Simulation summary

Task: estimate the rigid-ion Morse (force field) result for Sr$_3$Ge$_2$O$_7$ (space group I4/mmm) (+1.5% uniaxial strain along [110]).
Answer: E(ε) − E(0) 2.008 meV atom⁻¹ and uniaxial stress σ (positive in tension) 3.423 GPa

Q: What does MACE-MPA-0 (machine-learned potential) give for BaMgF4 (space group Cmcm) (+3% uniaxial strain along [010], other dimensions held)?
A: The E(ε) − E(0) is 2.269 meV atom⁻¹ and the uniaxial stress σ (positive in tension) is 1.564 GPa.

Q: What does PBEsol give for Y3ScO6 (space group R3) (-1.6% uniaxial strain along [0001])?
A: The E(ε) − E(0) is 1.539 meV atom⁻¹ and the uniaxial stress σ (positive in tension) is -2.268 GPa.

Q: What does PET-MAD-S 1.6 (machine-learned potential) give for PdCu$_4$ intermetallic (space group P4$_2$/m) (+1.2% biaxial strain in the (001) plane)?
A: The E(ε) − E(0) is 1.113 meV atom⁻¹ and the mean in-plane normal stress in the tension-positive convention is 1.156 GPa.